DFT results

the rhombohedral KV2Te3(01-18) surface (R-3m, #166) was studied in r2SCAN+rVV10, where its surface energy per unit area equals 0.5 J/m2.
pyrochlore Ca2Ta2O7 was studied in r2SCAN+rVV10, where its modulus of rigidity equals 109 GPa and its Young's modulus (Y) equals 268 GPa.